Calculated properties

[non-SCC DFTB (tight binding)] alpha-quartz SiO2 in P3221, +1.2% biaxial strain in the (0001) plane: E(ε) − E(0) = 0.837 meV/atom, ⟨σ_∥⟩ (tension positive) = 0.878 GPa
[PBEsol] Pd₅InAs in P4/mmm, +3% (001) biaxial strain, out-of-plane dimension fixed: DOS within ~0.2 eV of E_F = 0.184 states/eV per atom, E(ε) − E(0) = 29.99 meV/atom, ⟨σ_∥⟩ (tension positive) = 9.682 GPa